Computed values

compound  space group  case  theory  remark  formation energy [eV]
orthorhombic erbium monosilicide  Cmcm  V(Er)⁰, Er-rich  r²SCAN  -  3.5
NiAs-type TiAs  P63/mmc  neutral Ti vacancy, Ti-rich  r²SCAN  -  2.4
orthorhombic MgCaSrAs2  Cmc2_1  V(Ca)⁰, Ca-rich  r2SCAN+rVV10  -  4.0
tetragonal Cu2LaGe2  I4/mmm  V(Cu)⁰, Cu-rich  r²SCAN  -  0.9
tetragonal ZnSmPmLi  P4mm  V(Li)⁰, Li-rich  r²SCAN  -  0.8
orthorhombic Ta6BaO16  Amm2  V(Ta)⁰, Wyckoff position 2b (0.5, 0, 0.41), in the Ta-rich limit  r²SCAN  -  14.8
orthorhombic BTO  -  V(Ba)⁰, Ba-rich  r²SCAN  -  9.7
cubic ordered CdTe0.875Se0.125  F-43m  V(Te)⁰, 4a position, fractional coordinates 0, 0, 0, tellurium-rich environment  r2SCAN+rVV10  -  2.7
Ag2B2SeS3  C2  neutral Se vacancy, Se-rich  r²SCAN  ends as Ag on Se's site beside a vacancy of Ag  2.1
cubic Zn4OS3  P-43m  V(O)⁰, O-rich  r²SCAN  -  4.5
monoclinic BaMn2O9P2  C2  V(Mn)⁰, Mn-rich  r2SCAN+U  -  7.4
monoclinic Cu2La6C  P2_1/c  V(Cu)⁰, Cu-rich  r²SCAN  -  0.6
TiW3  Fm-3m  neutral Ti vacancy, Ti-rich  r²SCAN  -  3.8
hexagonal ordered W0.875Mo0.125Se2  P-6m2  V(Mo)⁰, Mo-rich  r2SCAN+rVV10  -  5.8
Zr2S  Pnnm  neutral S vacancy, site 4g at 0.18 0.85 0, S-rich  r²SCAN  -  4.8
cubic WSnCu6S8  F-43m  V(Cu)⁰, Cu-rich  r²SCAN  -  0.9